Simulation summary

4H-carborundum, vacancy-mediated tellurium diffusion on the silicon sublattice, charge state -2 by RPA+ on HSE06's orbitals (remark: this method missed its lab check) => migration barrier in the (0 0 1) plane 4.71 eV
NaCl-type hafnium(IV) carbide, carbon vacancy diffusion, path: the easiest by r2SCAN on a learned potential's paths => diffusion energy barrier 5.10 eV
polar orthorhombic hafnium(IV) oxide (Pca2₁), migration of the aluminum interstitial, charge state +3 by r²SCAN (remark: 1 of the search's elastic bands or relaxations gave no result, which could hide a lower path) => migration barrier along [0 0 1] 2.13 eV, upper limit of the migration energy within the (0 1 0) plane 2.86 eV, upper bound on the 3D migration barrier 3.81 eV
Ge, O migration by the interstitial mechanism, diamond-cubic, charge 0 by RPA+ on r2SCAN's orbitals (remark: At the highest saddle the closed shell isn't the lowest electronic state; r2SCAN's gap at that k-point is only 0.30 eV in one structure, and the RPA is unsure at small gaps) => migration energy for three-dimensional diffusion 2.11 eV